DFT (LDA) run on PtCu3Ga8 (space group P4/mmm) finished: magnetic moment = 0.00 μB per atom